* polar o-phase (Pca21) HfO2 (011) film with 6 layers of metal ions and vacuum on both sides, P along c, adsorption of 1 OH⁻ on the P+ surface and 1 H⁺ on the P− surface per 37 Å²: one-shot HSE06 on r2SCAN+rVV10 orbitals and geometries (remark: this method missed its lab check; sensitive to the arrangement of H; the k-mesh can miss a band edge) ionisation energy (from the bulk band edge, polarization's positive face) 8.20 eV, ionisation energy (from the bulk band edge, polarization's negative face) 7.02 eV
* a free-standing (010) film of 6 cation layers cut from polar orthorhombic (Pca21) ZrO2, polar axis c, with 1 × (O replaced by NH) on each face per 27 Å² cell: one-shot HSE06 on r2SCAN+rVV10 orbitals and geometries (remark: not checked against measurements; sensitive to the arrangement of H; the k-mesh can miss a band edge) ionisation energy (mean of both faces) 6.28 eV, electron affinity (mean of both faces) 2.40 eV, calculated band gap (counting any surface states) 3.87 eV
* a free-standing (101) film of 8 cation layers cut from polar orthorhombic (Pca21) Hf0.5Zr0.5O2, polar axis c, Hf and Zr in alternate planes, with 1 × (NH2⁻ added on the positive face and H⁺ added on the negative face) per 37 Å² cell: r2SCAN+rVV10 (remark: the same calculation in HSE06 missed its lab check; sensitive to the arrangement of H; the k-mesh can miss a band edge) ionisation energy (from the bulk band edge, polarization's positive face) 6.52 eV, ionisation energy (from the bulk band edge, polarization's negative face) 6.10 eV